DFT results

Crystal	Space group	Case	Method	Remark	Result	measured
Pt4Te	No. 114	-	HSEsol	-	theoretical band gap 0.00 eV	-
InCdBr3	No. 62	-	r²SCAN	-	volume 30.9 Å³ per atom	-
LaOH	No. 166	-	PBEsol	-	theoretical smallest direct gap 3.436 eV	-
Li2GeF6	No. 150	-	r²SCAN	-	static dielectric constant 6.3	-
SnPb4S5	R-3m	-	MACE-MPA-0 (machine-learned potential)	-	volume 26.8 Å³ per atom	-
Au5PtCoFe	No. 25	-	AM05	-	magnetic moment 0.62 μB per atom	-
GaZn2Y3	No. 164	-	r²SCAN	-	formation energy -0.51 eV per atom	-
SnZnAg2S3Te	No. 8	Cm ordered phase, 67% dissimilar pairs	HSE06	doubtful: it includes the strain energy of another functional's geometry	energy relative to the Cm order with 100% unlike pairs 24.85 meV/atom	-
Al3Ru4Mo	No. 69	-	r²SCAN	-	density of states within about 0.4 eV of the Fermi level 0.397 states/eV per atom	-
ZrCdF6	No. 67	lattice parameters set to PbZrF6 values	r²SCAN	-	electron effective mass 0.79 electron masses	-
Co3PdTe8	C2/m	-	PBEsol+DMFT	-	theoretical band gap 0.00 eV	-
GeC	No. 160	-	r²SCAN	-	formation energy 0.31 eV per atom	-
Ni3Pd2PtCo4	No. 99	under 20 GPa	PBEsol+SOC	-	density of states within about 0.2 eV of the Fermi level 1.251 states/eV per atom; largest spin moment on one atom 1.739 μB; largest orbital moment on one atom, in size 0.087 μB	-
Ni4HfS4	No. 121	-	PBEsol	-	formation energy -0.55 eV per atom	-
rock-salt CdTe	Fm-3m	+1.6% uniaxial strain along [001]	HSE06	-	theoretical band gap 0.00 eV	unstrained CdTe (F-43m): band gap 1.49 eV (300 K)
Cd2Ag3AsO6	No. 12	sheared by +3.6% between the [010] and [100] axes	HSE06	-	mean distance to the nearest neighbour 1.980 Å; shortest distance from Cd to its first shell of neighbours 2.272 Å; longest distance from Cd to its first shell of neighbours 2.337 Å	-